Calculated properties

Within DFT-PBEsol, Se incorporated on the Br sublattice in a sheet of AuBr (on 1 of 18 sublattice sites) is found to have a ΔE_sub of 0.98 eV. Within DFT-PBEsol, Se incorporated on the Sb sublattice (site 4 of 6) in InGaAlSb₃ [Pmm2, no. 25] (on 1 of 12 sublattice sites) is found to have a ΔE_sub of -0.19 eV. Within rSCAN, Ge incorporated on the Si sublattice in B20 CoSi (on 1 of 16 sublattice sites) (remark: doubtful: it includes the strain energy of another functional's geometry) is found to have a ΔE_sub of 1.01 eV. Within PET-OMAD-S (machine-learned potential), Al incorporated on the Ga sublattice (next to 2 As and 2 P) in Ga₄P₃As [P4̄m2, no. 115] (on 1 of 16 sublattice sites) is found to have a ΔE_sub of -0.26 eV. Sb incorporated on the Sn sublattice (next to 4 S and 2 Te) in Sn₂S₃Te [Ima2, no. 46] (on 1 of 8 sublattice sites) was studied in SevenNet-0+D3(BJ) (machine-learned potential), where its ΔE_sub equals 0.62 eV. Sb substituting for Bi in IrInBi [F-43m] (1 in 8) was studied in vdW-DF-C09 (remark: doubtful: it includes the strain energy of another functional's geometry), where its ΔE_sub equals -0.49 eV. Substitutional Fe in hcp Re (on 1 of 36 sublattice sites) was studied in MACE-MPA-0 (machine-learned potential), where its ΔE_sub equals 0.31 eV. Within MACE-MPA-0 (machine-learned potential), Co incorporated on the Ni sublattice in FeNiB₂ [Amm2, no. 38] (on 1 of 6 sublattice sites) is found to have a ΔE_sub of -0.36 eV. Within MS2, Ge substituting for As (4-fold site) in FeNiAs4 [R-3m] (1 in 16) (remark: doubtful: it includes the strain energy of another functional's geometry) is found to have a ΔE_sub of -0.11 eV. Within AM05, Mo incorporated on the Ta sublattice in Li₂TaNbO₆ [R3, no. 146] (on 1 of 4 sublattice sites) (remark: doubtful: it includes the strain energy of another functional's geometry) is found to have a ΔE_sub of 3.79 eV. Within PET-MAD-S 1.6 (machine-learned potential), In incorporated on the Si sublattice (next to 2 C) in Si₂CGe [Pmm2, no. 25] (on 1 of 16 sublattice sites) is found to have a ΔE_sub of 1.16 eV. Within MACE-MPA-0 (machine-learned potential), S incorporated on the I sublattice (3-fold site) in Cr₅P₄I₄ [P3m1, no. 156] (on 1 of 8 sublattice sites) is found to have a ΔE_sub of -0.36 eV. S incorporated on the Se sublattice (next to 3 Mo) in TaMoSe₄ [P6̄m2, no. 187] (on 1 of 16 sublattice sites) was studied in PET-OMat-S (machine-learned potential) (remark: doubtful: it includes the strain energy of another functional's geometry), where its ΔE_sub equals -0.21 eV. Cr incorporated on the W sublattice (site 3 of 4) in W₂S₃Se [Pmm2, no. 25] (on 1 of 8 sublattice sites) was studied in DFT (r2SCAN) (remark: doubtful: it includes the strain energy of another functional's geometry), where its ΔE_sub equals 1.05 eV. Au incorporated on the Pt sublattice in L10 NiPt (on 1 of 16 sublattice sites) was studied in DFT (r2SCAN) (remark: doubtful: it includes the strain energy of another functional's geometry), where its ΔE_sub equals 0.62 eV. Within vdW-DF-cx, Te incorporated on the Se sublattice (site 6 of 6) in HfZrSnSe₆ [P3m1, no. 156] (on 1 of 24 sublattice sites) (remark: doubtful: it includes the strain energy of another functional's geometry) is found to have a ΔE_sub of 0.83 eV.